{"compound": "WO2", "space_group": "Fm-3m", "method": "r²SCAN+U shifted to the HSE06 gap", "long-wavelength index of refraction": 2.44, "high-frequency dielectric constant ε_∞": 5.98, "589 nm refractive index": 2.52, "threshold energy for direct absorption of 1 per micrometer [eV]": 3.83, "computed absorption threshold measured from the band-gap energy [eV]": 1.54, "threshold energy for direct absorption of 10 per micrometer [eV]": 4.09}